We ran MACE-MPA-0 (machine-learned potential) on NaScPBr [R3m] (remark: without LO-TO splitting) and found that its highest phonon wavenumber at q = 0 (without LO–TO splitting) is 288 cm-1.

When CrMoW₂N₄ [P3m1, no. 156] is calculated with SevenNet-0 (machine-learned potential) (remark: without LO-TO splitting), the highest phonon wavenumber at q = 0 (without LO–TO splitting) is 639 cm-1.

When FeSi2 [P4/mmm] is calculated with RPBE (remark: without LO-TO splitting), the highest phonon wavenumber at q = 0 (without LO–TO splitting) is 539 cm-1.

We ran PBE+D3(BJ) on RbKCl2 [P4/mmm] (+1.5% uniaxial strain along [100]) (remark: without LO-TO splitting) and found that its highest phonon wavenumber at q = 0 (without LO–TO splitting) is 149 cm-1.

We ran MACE-MPA-0 (machine-learned potential) on Zn₆MgO₇ [Imm2, no. 44] (remark: without LO-TO splitting) and found that its highest phonon wavenumber at q = 0 (without LO–TO splitting) is 547 cm-1.

We ran GGA-PBE on Ge₂STe [P4/mmm, no. 123] (remark: without LO-TO splitting) and found that its highest phonon wavenumber at q = 0 (without LO–TO splitting) is 106 cm-1.

We ran GGA-PBE on In₃PAs₂ [I4̄m2, no. 119] (remark: without LO-TO splitting) and found that its highest phonon wavenumber at q = 0 (without LO–TO splitting) is 285 cm-1.

When TiMoN [R3m] is calculated with SevenNet-0 (machine-learned potential) (remark: without LO-TO splitting), the highest phonon wavenumber at q = 0 (without LO–TO splitting) is 628 cm-1.